DFT results

## Rb2PtH4 [I4/mmm]
r²SCAN results
heat of formation: -0.48 eV/atom

## LaThZn2 [P4/mmm, No. 123]
r²SCAN results
remark: the magnetic order is undecided
largest site-resolved magnetic moment: 0.07 μB
saturation magnetic polarisation Js: 0.02 T
magnitude of the spin polarization at the Fermi level: 0.0 %
energetic preference for ferromagnetism over the lowest-lying alternative ordering: 1.2 meV per magnetic atom

## CsSn2IBr4 [I4/mcm, No. 140]
a fit to the RPA's screening (on r2SCAN's bands) results
range-separation parameter of the model dielectric function: 1.13 Å⁻¹

## Cs2Cu2TiSe4 [P42/mcm]
the Bethe-Salpeter equation (on r2SCAN's bands) results
S1 exciton binding energy (BSE): 0.451 eV
offset above S1 of the lowest singlet exciton that is not optically dark: 0.000 meV
exciton singlet–triplet splitting: 164.5 meV

## Rb3BN2 [Pnnm, No. 58]
r2SCAN+rVV10 results
volume: 21.1 Å^3/atom

## thallium oxychloride [R-3m, No. 166], start: r²SCAN
G0W0 from r2SCAN results
smallest vertical quasi-particle gap at the G₀W₀ level with an r²SCAN reference: 2.10 eV
ΔEg (direct minus fundamental, G0W0 from r²SCAN): 0.20 eV

## CaTh2N2F4 [I4/mmm, No. 139], temperature: 300
Boltzmann equation in PBEsol results
average phonon thermal conductivity at 300 K from Boltzmann transport with the PBEsol functional: 5.33 W/(m K)

## beta-silver aluminum oxide
r²SCAN results
electron DOS mass: 0.391 mₑ
effective electron mass mn* in the direction of lowest mass: 0.342 mₑ
electron effective mass in the heaviest direction: 0.468 mₑ
splitting between the lowest and next conduction bands at the conduction band minimum: 3.57 eV
m*_DOS,h: 5.236 mₑ
mh* along the lightest direction: 1.956 mₑ